DFT results

Compound & Space group & Functional & Result \\
\hline
Bi$_4$MnS$_7$ & #12 & DFT-PBE & theoretical density 6.15 g/cm^3; energy relative to competing phases 13 meV/atom; cohesive energy E$_c$ 3.34 eV atom⁻¹ \\
CeTi$_3$N$_5$ & #63 & DFT-PBE & theoretical density 5.97 g/cm^3; energy relative to competing phases -11 meV/atom; cohesive energy E$_c$ 6.68 eV atom⁻¹; density of states at the Fermi energy 0.37 per eV per atom \\
Cs$_2$Co$_2$O$_5$ & #150 & r2SCAN+U & theoretical density 3.59 g/cm^3 \\
Li$_2$W$_2$P$_3$Cl & #194 & DFT-r2SCAN & theoretical density 6.91 g/cm^3; energy relative to competing phases 13 meV/atom; cohesive energy E$_c$ 4.70 eV atom⁻¹; density of states at the Fermi energy 0.24 per eV per atom \\